Calculated properties

Calculations on the initial uptake of MoO2Cl2 with no inhibitor on Ru(0001), with a full layer of H in fcc hollows versus amorphous HfO2 with 6.7 OH per nm² (precursor gas at 10 Pa) with transition-state theory on rev-vdW-DF2//r2SCAN+rVV10 (no better than guessing on published processes) (remark: this method missed its lab check on sticking probabilities; first steps on ideal surfaces, not a film's selectivity; one patch of a glass that a learned potential made; the limits are for a further step that takes 1 s or no time; this approach missed its lab check on selectivity; uptake on H-covered Ru may be too low) yield a lower limit of log10 of the uptake rate on H-covered Ru over that on HfO2 (250 °C) of -17.0, a lower limit of log10 of the uptake rate on H-covered Ru over that on HfO2 (400 °C) of -17.0, a lower limit of log10 of the uptake rate on H-covered Ru over that on HfO2 (550 °C) of -16.6, a upper limit of log10 of the uptake rate on H-covered Ru over that on HfO2 (250 °C) of -11.3, a upper limit of log10 of the uptake rate on H-covered Ru over that on HfO2 (400 °C) of -9.6 and a upper limit of log10 of the uptake rate on H-covered Ru over that on HfO2 (550 °C) of -8.2.